[HSE06] cubic indium oxide, substitutional molybdenum impurity at the indium site next to interstitial fluorine, charge 0, spin 1, on the In site with 6 O at a mean 2.19 Å, about C1 symmetry, nucleus: In with 6 O at 2.11 to 2.21 Å, 3.41 Å from the atom with the most spin (remark: the isotropic part lacks core polarization): isotropic part of the ¹¹⁵In hyperfine interaction = 73.0 MHz, b(¹¹⁵In) (A∥ = a + 2b) = 0.94 MHz
[r²SCAN on HSE06 geometries] IGZO in P2/m, monoclinic, substitutional tungsten impurity at the indium site, Ga and Zn ordered in rows, charge +1, spin 1, on the In site with 6 O at a mean 2.19 Å, about C2h symmetry, nucleus: In with 6 O at 2.14 to 2.24 Å, 3.33 Å from the atom with the most spin, mean of 4 alike (remark: sensitive to the k-mesh; the isotropic part lacks core polarization): isotropic part of the ¹¹⁵In hyperfine interaction = 306 MHz, b(¹¹⁵In) (A∥ = a + 2b) = 2.58 MHz
[r²SCAN on HSE06 geometries] ZB indium phosphide, substitutional platinum impurity at the indium site, charge +1, spin 1, about Cs symmetry, nucleus: In with 4 P at 2.55 to 2.60 Å, 4.13 Å from the atom with the most spin, mean of 2 alike (remark: the ground state is unsure; rough, as it's sensitive to the k-mesh; the isotropic part lacks core polarization; in a test radical the isotropic part was over 25% off the all-electron value): isotropic part of the ¹¹⁵In hyperfine interaction = 56.9 MHz, b(¹¹⁵In) (A∥ = a + 2b) = 5.90 MHz